Calculated properties

According to mBEEF, trigonal KScCdF6 (space group No. 149) (remark: doubtful) has a hole mass (harmonic mean over directions) of 7.785 m_e.